First-principles data

At the DFT-r2SCAN level, Ca6KCsSi2As2 (space group No. 160) shows a bulk modulus of 21 GPa. At the DFT-r2SCAN level, LuPt7 (space group Fm-3m) shows a bulk modulus of 232 GPa. At the DFT-PBEsol level, Al2HfGe (space group No. 139) shows a bulk modulus of 116 GPa. According to r2SCAN+rVV10, Cu2WTe4 (space group P-42c) has a bulk modulus of 29 GPa. At the DFT-r2SCAN level, V4Mg5O9 (space group No. 162) shows a bulk modulus of 177 GPa. According to DFT-r2SCAN, LiSr2IrO6 (space group P1) has a bulk modulus of 78 GPa. At the DFT-r2SCAN level, Ir19Al14Si28 (space group I4/mmm) shows a bulk modulus of 188 GPa. According to r2SCAN+rVV10, Ga3Zn5MgSb3N12 (space group No. 7) has a bulk modulus of 163 GPa.